Calculated properties

DFT-r2SCAN gives Ti3SnO (space group Cmcm) a ΔEf of -1.31 eV/atom. DFT-PBEsol gives Sc6GeSe5 (space group C2/m, no. 12) a ΔEf of -1.59 eV/atom. DFT-r2SCAN predicts that Hf3Zr5N8 (space group P-6m2) has a ΔEf of -1.92 eV/atom. DFT-r2SCAN gives K2NaAlP2 (space group Ibam, no. 72) a ΔEf of -0.71 eV/atom. DFT-r2SCAN gives SrCaFeO3Cl (space group P4/nmm, no. 129) a ΔEf of -2.61 eV/atom. DFT-r2SCAN predicts that antiperovskite Er3TlC (space group Pm-3m, no. 221) has a ΔEf of -0.67 eV/atom. DFT-r2SCAN predicts that Zr3GaC4 (space group Pm-3m, no. 221) has a ΔEf of -0.30 eV/atom. DFT-r2SCAN predicts that Sr3CaO4 (space group Imm2, no. 44) has a ΔEf of -2.92 eV/atom. r2SCAN+rVV10 gives ilmenite-type ZnMnO3 a ΔEf of -1.95 eV/atom. DFT-r2SCAN gives Ba3Gd2O7 (space group I4/mmm, no. 139) a ΔEf of -2.91 eV/atom. DFT-r2SCAN predicts that Lu4B3C4 (space group C2/m, no. 12) has a ΔEf of -0.65 eV/atom. DFT-r2SCAN gives Nb12GaSn3 (space group Pmmm) a ΔEf of -0.22 eV/atom. rev-vdW-DF2 predicts that MgIn2N2 (space group R-3m, no. 166) has a ΔEf of -0.28 eV/atom. DFT-r2SCAN predicts that Sm2Mn2Fe15 (space group R-3m, no. 166) has a ΔEf of 0.06 eV/atom. DFT-r2SCAN predicts that CaGa2GeN4 (space group I-42m, no. 121) has a ΔEf of -0.61 eV/atom. r2SCAN+rVV10 predicts that Y2TeSe2 (space group Immm) has a ΔEf of -2.01 eV/atom. DFT-r2SCAN predicts that chalcopyrite silver aluminum disulfide has a ΔEf of -0.91 eV/atom. DFT-r2SCAN predicts that Y3SnSe2 (space group P-3m1, no. 164) has a ΔEf of -1.62 eV/atom. DFT-r2SCAN predicts that MnVS3 (space group P21/m) has a ΔEf of -1.04 eV/atom. r2SCAN+rVV10 predicts that PbGeSe2 (space group Pm, no. 6) has a ΔEf of -0.40 eV/atom. r2SCAN+rVV10 gives Cu3VTe2Se2 (space group Cmm2, no. 35) a ΔEf of -0.41 eV/atom. r2SCAN+rVV10 predicts that CdZn3S4 (space group P-43m, no. 215) has a ΔEf of -0.91 eV/atom. DFT-r2SCAN gives MnCo5 (space group P-3m1, no. 164) a ΔEf of -0.07 eV/atom. DFT-r2SCAN gives FeCo3Ni3 (space group R3, no. 146) a ΔEf of -0.03 eV/atom. DFT-HSE06 predicts that Zn3MoN4 (space group Pmn21) has a ΔEf of -0.23 eV/atom. DFT-HSE06 predicts that Y3ScO6 (space group R-3, no. 148) has a ΔEf of -3.73 eV/atom. r2SCAN+rVV10 predicts that Pb(BF4)Cl (space group Pmn21, no. 31) has a ΔEf of -2.70 eV/atom. DFT-r2SCAN gives Zn4InGaO7 (space group P63/mmc, no. 194) a ΔEf of -1.77 eV/atom. DFT-r2SCAN gives Tm2Al3 (space group Fdd2, no. 43) a ΔEf of -0.48 eV/atom. DFT-r2SCAN gives Ti3Ga2Al3 (space group Pmmm, no. 47) a ΔEf of -0.47 eV/atom. DFT-r2SCAN predicts that Y2CrSbO7 (space group Imma, no. 74) has a ΔEf of -2.90 eV/atom. DFT-r2SCAN predicts that SrPd2Sb2 (space group P4/nmm, no. 129) has a ΔEf of -0.83 eV/atom.